Computed values

formula	system	functional	remark	binding energy against dissociation into 2 free H atoms (positive = bound), with charge +1 conserved [eV]	binding energy against dissociation into 2 free H atoms (positive = bound), with charge 0 conserved [eV]	total binding energy with respect to 2 isolated H atoms (positive = stable), Fermi level at the a-HfO2 conduction band edge [eV]
O vacancy decorated with 2 H near the interface of amorphous HfO2 on amorphous SiO2 (model no. 2)	0.3 Å into the amorphous HfO2 from interface 1	HSE06 hybrid DFT	one site in one model; not checked against measurements	4.33	5.18	5.18